First-principles data

crystal  symmetry  case  functional  remark  result
Y2Co6Al3B  P-6m2  -3% uniaxial strain along [0001]  DFT-PBEsol  -  mean transverse strain ε_trans 1.246 %
BiMoN3  Ama2  -2% uniaxial strain along [100]  hybrid DFT (HSE06)  -  atomic volume 15 Å³/atom
Cs2CrClBr5  I4mm  (001) biaxial strain, ε_∥ = +2.4%, ε_⊥ = 0  rev-vdW-DF2+U  -  calculated band gap E_g 0.0 eV
Ni3AgSn2Sb  Cm  -  MACE-MPA-0 (machine-learned potential)  without LO-TO splitting  highest optical phonon frequency at Γ 220 cm^-1